r2SCAN run on Fe4P3 (C2/m) finished: Fe 3d partial density of states at the Fermi level per eV per Fe atom = 0.48, P 3p partial density of states at the Fermi level per eV per P atom = 0.10